Computed values

HSE06+D3(BJ) gives ordered W₀.₇₅Mo₀.₂₅SO (space group Pm) (uniaxial strain ε = -3% along [100]) a theoretical smallest direct gap of 1.965 eV.
PBEsol+D3(BJ) gives Bi4 O12 S1 Te1 (space group C222) a theoretical band gap of 1.9 eV.
PBEsol gives Ir1 Pt1 Sn4 (space group P4/mmm) a theoretical band gap of 0.0 eV.
HSE06 gives As2 Ga7 P2 Sb3 (space group R3m) an energy of formation of -0.3 eV per atom.
BEEF-vdW gives Al1 P1 Se1 Zn1 (space group R3m) a hole mass (harmonic mean over directions) of 0.328 m_e.
PBEsol gives Br2 Cs4 N1 Na1 (space group R-3m) a density of states within about 0.2 eV of the Fermi level of 0.685 states/eV per atom.
PBEsol gives Ca2GaSi (space group Amm2) a density of states within about 0.2 eV of the Fermi level of 0.332 states/eV per atom, a mean Fermi velocity of 4.092 10⁵ m/s, a Drude plasma energy (mean over directions) of 2.548 eV and a resistivity times mean free path, ρλ (mean over directions) of 34.84 10⁻¹⁶ Ω m².
r2SCAN gives Nb2 Ti1 (space group Cmmm) a density of 7.320 g/cm³, a mean distance to the nearest neighbour of 2.808 Å, a lattice constant a of 4.628 Å, a lattice constant b of 14.01 Å, a lattice constant c of 3.269 Å and a mean distance from the Ti site to its 8 nearest neighbours of 2.863 Å.
PET-OMat-S+D3(BJ) (machine-learned potential) predicts that Al4P2AsSb (space group Amm2) (+1.5% biaxial strain in the (001) plane) has a mean lattice thermal conductivity at 300 K of 30.71 W/(m K) and a mean lattice thermal conductivity at 300 K with a single isotope of each element of 31.18 W/(m K).
PET-OMAD-S (machine-learned potential) predicts that NaCl-type hafnium carbide (remark: without LO-TO splitting) has a top optical phonon of 400 cm⁻¹.
MS1 gives CsKBe2Br6 (space group Cm) a mean electron mass of 0.43 electron masses.
HSE06 gives Ni2Ga2Ge (space group C2/m) a density of states within about 0.4 eV of the Fermi level of 0.215 states/eV per atom.
SCAN predicts that Fe4 Mg1 V1 (space group F-43m) (remark: doubtful) has a theoretical band gap of 0.0 eV.
GFN1-xTB (tight binding) gives C1 Ge6 Si1 (space group Pm) a volume of 21 Å³ per atom.
LDA gives AuInSe2 (space group R-3m) a density of states within about 0.2 eV of the Fermi level of 0.127 states/eV per atom.
PBEsol gives Li1 Ru1 Sb1 Zr1 (space group F-43m) a hole mass (harmonic mean over directions) of 0.662 m_e, a shear modulus (Hill average) of 73.87 GPa, a Young's modulus (Hill average) of 189.7 GPa, an elastic constant C11 of 216.7 GPa and an elastic constant C12 of 111.5 GPa.
PET-MAD-S 1.6 (machine-learned potential) gives Hg1 Mg2 Sn1 (space group Fm-3m) a longitudinal speed of sound in a polycrystal of 2.745 km/s, a transverse speed of sound in a polycrystal of 0.536 km/s and an elastic Debye temperature of 65.13 K.
LDA predicts that PbSbTe3 (space group P21/m) has a density of states within about 0.2 eV of the Fermi level of 0.489 states/eV per atom, a shear modulus (Hill average) of 10.67 GPa, a Young's modulus (Hill average) of 29.69 GPa and a Poisson's ratio (Hill average) of 0.391.
r2SCAN gives Al1 N4 Sc2 Y1 (space group R3m) (remark: without LO-TO splitting) a top optical phonon of 688 cm⁻¹.
MACE-MPA-0 (machine-learned potential) gives TaNb4CN4 (space group P3m1) a lowest optical phonon at the zone centre (negative if imaginary) of 72.64 cm⁻¹.
PET-OMat-S (machine-learned potential) predicts that Cu2 Hg1 Pb1 S4 (space group I-42m) (biaxially strained by +2% in the (001) plane) has an energy relative to the unstrained cell of 2.975 meV/atom and a mean in-plane stress, positive in tension of 1.027 GPa.
r2SCAN+D3(BJ)-ATM gives ordered CaCdSi₀.₅Ge₀.₅ (space group Imma) an energy of mixing from CaCdGe and CaCdSi in the P4/nmm structure of 0.133 meV/atom.
HSE06 predicts that InAlN2 (space group R-3m) (+1.2% biaxial strain in the (0001) plane) has a theoretical band gap of 2.9 eV. When Al0.5In0.5N (alloy, wurtzite, P63mc) is measured, the optical gap is 2.56 eV (film, sputtered on sapphire, degenerate n-type 10^20-10^21 cm-3, Burstein-Moss shifted).
PBEsol+SOC predicts that Ba1 H6 Pd1 (space group R-3m) has a lowest optical phonon at the zone centre (negative if imaginary) of 81.36 cm⁻¹.